| Compound | Space group | System | Method | Result |
|---|---|---|---|---|
| SrPd2Al5 | Immm | (103) surface, ending in Pd over 2 Al | r2SCAN | work function Φ 3.90 eV |
| rhombohedral ordered In1.5Ga0.5O3 | R-3 | point defect H(i), in the growth that favours it most | r²SCAN with HSE06 band edges | E_form at the VBM (q = +1) -1.72 eV; E_form at the VBM (q = 0) 1.25 eV |